Simulation summary

rMS-RPBEl predicts that the (001) facet of Au<sub>2</sub>Ni<sub>4</sub>Si<sub>7</sub> (C2/m) (d<sub>slab</sub> = 14.9 Å) has a calculated band-gap energy of 0.0 eV.
r²SCAN+rVV10 predicts that a sheet of ZrMoTe4 (Cm) (1 layer) has a calculated band-gap energy of 0.0 eV.